## hexagonal CdS (10-10) with a RbBr (100) overlayer, coincidence cell 2
r2SCAN+rVV10 with HSE06 band edges results
VBO (RbBr relative to CdS): -0.895 eV
CBO (RbBr relative to CdS): 2.27 eV

## 1L MoS2 contacted by Rh (100)
r2SCAN+rVV10 results
unrelaxed interfacial cleavage energy: 1.90 J/m²
interlayer distance: 2.17 Å
work function Φ of the contact: 5.20 eV
vacuum level shift on adding the 2D layer: -0.172 eV